{"compound": "the reaction SiHC(CH3)(NCH3)2* → Me-amd* + SiH* on Ni/Si-terminated NiSi(010) (axes b < a < c)", "system": "Me-amd: N,N'-dimethylacetamidinate", "method": "r2SCAN+rVV10//rev-vdW-DF2", "remark": "not checked against measurements", "reaction energy relative to isolated adsorbed species, without coadsorbate interactions [eV]": -1.10}
{"compound": "gaseous GaMe(iBu)", "system": "name: isobutyl(methyl)gallium", "method": "binary-encounter-Bethe (BEB) theory on G0W0 levels//ωB97X-D3(BJ)", "remark": "not checked against measurements", "Maxwellian electron-impact ionization rate coefficient at Te = 2 eV [m³/s]": 8.9e-16, "Maxwellian electron-impact ionization rate coefficient at Te = 3 eV [m³/s]": 5.3e-15, "Maxwellian electron-impact ionization rate coefficient at Te = 5 eV [m³/s]": 2.9e-14, "Maxwellian electron-impact ionization rate coefficient at Te = 10 eV [m³/s]": 1.4e-13}
{"compound": "CHCCH adsorbed on Ir(100)", "method": "rev-vdW-DF2", "minimum adsorbate–surface C–Ir distance [Å]": 2.09, "d(C–H) in the adsorbate [Å]": 1.09, "maximum C-C bond length within the adsorbate [Å]": 1.41}
{"compound": "amorphous Ga-Zn oxide (Ga:Zn = 5:1)", "system": "Ga atom (bonded to 4 O; to 6 O without the defect; 2.53 Å from the defect) at interstitial H (charge -1; as a hydroxyl; nearest metals Ga at 2.5 Å, Ga at 2.5 Å, Ga at 2.5 Å, Zn at 2.6 Å and Ga at 3.2 Å)", "method": "LAK on r2SCAN geometries", "remark": "such values missed their lab check; a learned potential made the glass; metals trap two of the electrons", "gallium-71 quadrupolar coupling C_Q [MHz]": 24.9}
{"compound": "Al(CH3CH(CH2)CH3)F surface species on NiAl(100) cut so that Al forms the outermost layer", "method": "rev-vdW-DF2", "Bader charge on the adsorbate (net) [e]": -0.53, "change in work function due to adsorption of one adsorbate per 1.0 nm² [eV]": -0.01, "largest harmonic frequency of the adsorbed species [cm^-1]": 2998}
{"compound": "reaction Cu(cod)* → Cu* + cod* on Al/Cu-terminated θ-CuAl2(101)", "system": "cod: 1,5-cyclooctadiene", "method": "rev-vdW-DF2", "remark": "the saddle has no imaginary mode on a rigid slab; an earlier saddle may be higher", "copper-carbon distance in the activated complex (bond being broken) [Å]": 3.16, "net charge on the adsorbate at the saddle point (Bader partitioning) [e]": -0.90, "E_ZPE(TS) − E_ZPE(IS) [eV]": 0.00}
{"compound": "tungsten selenide (WSe2)", "system": "PKA on the W sublattice, 2H polytype, bonded to 6 Se, 150-atom supercell at 0 K, r2SCAN+rVV10 lattice, recoil along [-1 0.52 0.48 0.11], 36° off a bond direction, passing 0.9 Å from the W atom 3.2 Å ahead, single trajectory at 51.4 eV recoil", "method": "r2SCAN molecular dynamics", "t(E_pot,max) [fs]": 194.5, "distance of the primary knock-on atom (PKA) from its initial position when the potential energy is highest [Å]": 3.81, "Se–Se distance of closest approach in the simulation cell [Å]": 1.95, "d_min(Se–W) reached in the cell [Å]": 1.87, "W–W distance of closest approach in the simulation cell [Å]": 1.70}
{"compound": "Co2Si", "space_group": "Pnma", "system": "randomly placed Si vacancies, 6.2 per 100 lattice sites, or 19% of the Si sites, begun with parallel moments, atoms at rest, averaged over directions, two spin channels in parallel", "method": "LDA + Kubo-Greenwood on PBEsol geometries", "remark": "may be somewhat high, as the method gives the perfect crystal a resistivity too; spin mixing could raise it; unreliable and perhaps mostly an artifact, as the method gives even the perfect crystal a sizable resistivity; the host has few or slow carriers, so it may be off severalfold; any ferromagnetism of this host is weak, and may not be real; not fully relaxed", "ρ0 [uOhm cm]": 119, "ρ_res/c (c = defect concentration) [μΩ cm per % of sites]": 19}
{"compound": "tungsten carbide (W2C)", "space_group": "#162", "system": "Os diffusion by exchange with a vacancy, substitutional on the W site, paired with V_W", "method": "RPBE on r2SCAN geometries", "remark": "the same calculation in r2SCAN missed its lab check", "extrinsic diffusion activation energy (fixed vacancy concentration) [eV]": 2.50}
{"compound": "monoclinic ZrO2", "space_group": "#14", "system": "Mg–N complex (Mg_{Zr}–N_{O}), charge 0, spin 1/2, on the O site with 3 Zr at a mean 2.09 Å, about C1 symmetry, nucleus: Zr with 7 O at 2.06 to 2.28 Å, 3.02 Å from the atom with the most spin", "method": "PBEsol on HSE06 geometries", "remark": "the isotropic part lacks core polarization", "Zr-91 spin-dipolar hyperfine constant A_dip (A∥ = A_iso + 2A_dip) [MHz]": -3.13}
{"compound": "palladium silicide (Pd2Si)", "space_group": "#189", "system": "interstitial Al atom (Al_{i})", "method": "DFT (r2SCAN)", "Al Bader charge [e]": 1.86, "magnetic moment on the Al atom [Bohr magnetons]": 0, "V_rel [Å^3]": 16.3, "minimum Al-Pd distance [Å]": 2.42, "minimum Al-Si distance [Å]": 2.74}
{"compound": "amorphous InGaZnO_x (In/Ga/Zn molar ratio 1/4/1)", "system": "H atom (neighbours Ga at 1.70 Å (which has 5 O), Ga at 1.77 Å (5 O); nearest O at 2.20 and 2.30 Å) at an O vacancy with one H 3.7 Å away (charge 0; as H on metal; the missing O was bonded to 3 Ga; the metals nearest to the vacant site are Ga at 1.5 Å, Zn at 2.1 Å, Ga at 2.6 Å, Ga at 3.1 Å and In at 4.0 Å)", "method": "HSE06 on r2SCAN geometries", "remark": "not checked against measurements; a learned potential made the glass; this form is never the stable one in HSE06", "Fermi contact term of the ¹H hyperfine interaction [MHz]": 8.8, "A_min(¹H) (hyperfine principal value of smallest magnitude) [MHz]": 7.1, "principal hyperfine parameter Aii of ¹H (second largest in magnitude) [MHz]": 8.2, "¹H hyperfine interaction along the principal axis of strongest coupling [MHz]": 11.3}
{"compound": "ZrN (100) surface, bare before adsorption, with 7.2 × 10¹⁴ O atoms/cm² adsorbed", "system": "reaction O(g) → O(surface), lateral cell area of 0.84 nm²", "method": "rev-vdW-DF2//r2SCAN+rVV10", "remark": "not checked against measurements; a rebuilt layer, which a real surface needn't reach; the slab may be too thin", "mean reaction energy between zero coverage and this coverage [eV]": -7.07}
{"compound": "amorphous ternary oxide containing gallium and zinc in a mole ratio of 1 to 1", "system": "O atom (bonded to 1 Ga and 2 Zn; 3.10 Å from the defect) at an O vacancy holding one H (charge -1; as H on metal; the missing O was bonded to 2 Ga and 1 Zn; nearest metals Ga at 1.7 Å, Ga at 2.0 Å, Zn at 2.2 Å, Ga at 3.6 Å and Ga at 3.6 Å)", "method": "HSE06 on r2SCAN geometries", "remark": "such values missed their lab check; a learned potential made the glass; metals trap two of the electrons", "¹⁷O quadrupolar coupling constant C_Q [MHz]": 4.95}
{"compound": "thermal ALD of Ni2Al3 on Al-terminated Ni2Al3(10-11) from Ni(iPr-dad)2, then Al(CH3)3", "system": "doses: 10 Pa for 2 s then 100 Pa for 10 s, with 5 s purges, iPr-dad: 1,4-diisopropyl-1,4-diazabutadiene", "method": "a mean-field microkinetic model on rev-vdW-DF2 (worse than guessing on published processes)", "remark": "this model missed its lab check; the precursor already loosens a ligand as it lands; the model has no sink for the precursor's carbon, so any that stays limits growth; saturation is unsure, as dense layers rebuild the surface; no growth of Ni2Al3, with solid C favoured; that may be false, as this functional puts deposition too far uphill; the amount may depend on the film's assumed reach", "net per-cycle Al growth at 200 °C [atoms/nm²]": 0.00, "net per-cycle Ni growth at 200 °C [atoms/nm²]": 0.00}
{"compound": "interstitial oxygen near the SiO2/Si(110) heterointerface", "system": "amorphous SiO2 layer, 4.8 Å away from interface 1, bonded to 2 silicon atom(s) when the charge is 0 and 2 when it is -2", "method": "HISS", "remark": "one site in one model; shallow levels aren't counted; the defect moves or rebonds away from this site; its depth differs with its charge", "thermodynamically stable charge state with the Fermi level at the Si valence band maximum [e]": 0.00, "q at EF = E_CBM of Si [e]": -2}
{"compound": "amorphous In-Ga oxide (In:Ga = 1:5)", "system": "O atom (bonded to 3 Ga; 3.03 Å from the defect) at an O vacancy holding one H (charge +1; as H on metal; the missing O was bonded to 3 Ga; nearest metals Ga at 1.9 Å, Ga at 2.2 Å, Ga at 2.5 Å, Ga at 3.4 Å and Ga at 3.4 Å)", "method": "HSE06 on r2SCAN geometries", "remark": "such values missed their lab check; a learned potential made the glass; includes a lasting rearrangement of the glass", "¹⁷O quadrupolar coupling constant C_Q [MHz]": 5.01}
{"compound": "aqueous TiF3-OTi(OH)3 + H3PO4 reaction (Ti–O cleavage, TiO2 cluster model)", "system": "explicit solvation by 3 further H2O, 1 mol dm⁻³ etchant, mechanism in which the metal first coordinates the new ligand", "method": "ωB97M-V/SMD//B3LYP-D4", "remark": "this method missed its lab check; includes the metal's uptake of water; the metal may hold too few waters; forms with a further bridge, which can be much lower, were left out", "Eel(product complex) − Eel(separated reactants) [kJ/mol]": -108.3}
{"compound": "intermediate in the aqueous cleavage of the Sn-O bond of Sn(OH)3-OGa(OH)2(H2O) (a cluster model of an oxide of In, Ga, Zn or Sn, such as IGZO or ITO) by H3PO4", "system": "3 further explicit waters, etchant at 1 mol/L, a path on which the metal first binds the new group; at this point: with the bond whole and a new group other than water on the metal", "method": "B3LYP-D4/C-PCM", "Sn–O_LG distance (LG: leaving group) [Å]": 2.134}
{"compound": "amorphous InGaZnO_x (In/Ga/Zn molar ratio 2/3/1)", "system": "In atom (neighbours O at 2.11, 2.18, 2.18 and 2.20 Å; H at 1.79 Å; nearest metal Ga at 2.82 Å; 1.79 Å from the defect) at interstitial H (charge -1; as H on metal; nearest metals In at 1.8 Å, In at 2.1 Å, Ga at 2.7 Å, Ga at 2.8 Å and In at 3.2 Å)", "method": "DFT (r2SCAN)", "remark": "not checked against measurements; a learned potential made the glass; the structure isn't a minimum in HSE06; usually not the lowest form at this charge; includes a lasting rearrangement of the glass; without the cell's charged background, about 0.2 eV higher per unit of positive charge; with the core hole its sign may differ", "initial-state chemical shift of the In 1s binding energy from its mean in the defect-free film [eV]": 0.54, "In 1s binding energy shift in the initial-state approximation, relative to the same atom without the defect [eV]": -0.01}
{"compound": "Si0.5Ge0.5(100) surface with OH bound to the Si atom and H to the Ge atom of each dimer, on alternating sides of the row", "system": "intact adsorbed AlCl3, coverage = 0.82/nm2", "method": "r2SCAN on r2SCAN+rVV10 geometries", "remark": "one random arrangement of the alloy", "ΔE_vac (adsorbate-covered minus adsorbate-free surface) [eV]": 0.91}
{"compound": "reaction CoCp(CO)2* → Co(cyclo[CCHCHCHCH])(CO)2* + H* on Si-terminated CoSi2(111) precovered with 6.1 Co per nm²", "system": "simulation cell of 1.49 nm² in the surface plane", "method": "rev-vdW-DF2", "remark": "this method missed its lab check on clean surfaces' barriers; an adsorbed state may be short-lived; it may split as it lands", "activation energy from the adsorbed reactant [eV]": 0.73}
{"compound": "reaction Ru(acac)3(g) + 2 AlH(CH3)2(g) → RuAl(s) + AlH2(acac)(g) + 2 CHCCCH(g) + 4 CO(g) + 7 H2(g) + 2 CH4(g)", "system": "acac: acetylacetonate", "method": "r2SCAN+rVV10//rev-vdW-DF2", "remark": "this method missed its lab check, putting depositions too far uphill", "reaction energy from total electronic energies [eV]": 12.44, "reaction free energy ΔG(T = 200 °C, pi = 1 bar for each gas) [eV]": 2.26, "reaction free energy ΔG(T = 300 °C, pi = 1 bar for each gas) [eV]": 0.51, "reaction free energy ΔG(T = 400 °C, pi = 1 bar for each gas) [eV]": -1.24}
{"compound": "bare (10-10) surface of AlN", "system": "ordered monolayer of the phosphonic acid C12H24F3O3P (R-PO(OH)2 → RPO3H* + H*, R = 12,12,12-trifluorododecyl, H* on a surface anion)", "method": "rev-vdW-DF2", "remark": "not checked against measurements; a small difference, which magnifies errors; at one density or more, protons moved, so the layer isn't quite the equation's product", "differential reaction energy per molecule from 2.59 to 3.24 molecules/nm² (negative = favorable) [eV]": -8.2}
{"compound": "GaN(10-10) terminated by one NH2 per top Ga and one H per top N, loaded with 1.0 HCl/nm²", "system": "reaction HCl(g) → HCl(surface, split or whole), lateral cell area of 0.99 nm²", "method": "r2SCAN+rVV10", "remark": "not checked against measurements", "mean reaction energy between zero coverage and this coverage [eV]": -1.64}
{"compound": "a single In adatom on Si(111), with one F on each top Si atom", "method": "transition-state theory on rev-vdW-DF2 with r2SCAN+rVV10's prefactor", "remark": "the same calculation in r2SCAN+rVV10 missed its lab check on barriers; an idealized termination; only a scale, as the barrier is under 3 kT", "site-to-site jump frequency per path along the easiest direction at 100 °C [s⁻¹]": 5.8e+10, "site-to-site jump frequency per path along the easiest direction at 250 °C [s⁻¹]": 1.4e+11, "site-to-site jump frequency per path along the easiest direction at 400 °C [s⁻¹]": 2.2e+11}
{"compound": "tetragonal (P42/nmc) Hf0.75Zr0.25O2:Y with Y at a cation-site fraction of 12.5% and compensating V_O at an O-site fraction of 3.12%", "system": "unstressed, disorder represented by a single Hf21Zr7Y4O62 quasirandom cell", "method": "DFT-PBEsol", "pseudocubic lattice parameter, shortest axis [Å]": 5.093, "median of the three pseudocubic lattice parameters [Å]": 5.095, "max(apc, bpc, cpc) [Å]": 5.122}
{"compound": "Co/Rh(111) (single adatom, 3% biaxial tensile strain)", "method": "transition-state theory on r2SCAN+rVV10 with PBEsol's prefactor", "remark": "not checked against measurements; the slab's magnetism may be an artefact", "site-to-site jump frequency per path along the easiest direction at 25 °C [s⁻¹]": 6.8e+09, "site-to-site jump frequency per path along the easiest direction at 100 °C [s⁻¹]": 2.4e+10, "site-to-site jump frequency per path along the easiest direction at 250 °C [s⁻¹]": 1e+11}
{"compound": "the reaction Cu(iPr-amd)* → Cu(CH3CH(CH3)NC(CH2)NCH(CH3)CH3)* + H* on Al/Cu-terminated η2-CuAl(001) (axes b < c < a)", "system": "iPr-amd: N,N'-diisopropylacetamidinate", "method": "rev-vdW-DF2", "carbon-hydrogen distance in the activated complex (bond being broken) [Å]": 1.59, "ν‡ (magnitude of the imaginary frequency, fixed slab) [cm^-1]": 859, "net charge on the adsorbate at the saddle point (Bader partitioning) [e]": -1.63, "E_ZPE(TS) − E_ZPE(IS) [eV]": -0.24}
{"compound": "the reaction Ru(cymene)(tmm)* → Ru(tmm)* + cymene* on Ru(0001) precovered with 1.9 tmm per nm²", "system": "1.59 nm² cell, cymene: p-cymene, tmm: trimethylenemethane", "method": "harmonic transition-state theory on r2SCAN+rVV10//rev-vdW-DF2", "remark": "the same calculation in rev-vdW-DF2 missed its lab check on clean surfaces' barriers; DFT didn't follow the whole path; may be too fast, as any rise to the separated fragments isn't counted", "log10(k1/s⁻¹), forward step, T = 200 °C": -1.0, "log10(k1/s⁻¹), forward step, T = 300 °C": 1.5, "log10(k1/s⁻¹), forward step, T = 400 °C": 3.3, "log10(sr) at 300 °C, with sr the reactive sticking coefficient without blocking by the layer": -6.5}
{"compound": "SiH3CH3* dissociating into SiH2CH3* and H* on Ru/Si-terminated RuSi (CsCl type) (110) precovered with 3.1 PF3 per square nanometre", "system": "simulation cell of 0.97 nm² in the surface plane", "method": "r2SCAN+rVV10//rev-vdW-DF2", "remark": "the same calculation in rev-vdW-DF2 missed its lab check on clean surfaces' barriers; it may split as it lands", "activation energy from the adsorbed reactant [eV]": 0.27}
{"compound": "the gas-phase dissociative ionization e⁻ + Pd(NH2)(hfac) → Pd(hfac) + NH2⁺ + 2 e⁻", "system": "hfac: hexafluoroacetylacetonato", "method": "PBE0-D3(BJ)//ωB97X-D3(BJ)", "remark": "not checked against measurements", "thermochemical threshold at 0 K [eV]": 13.12}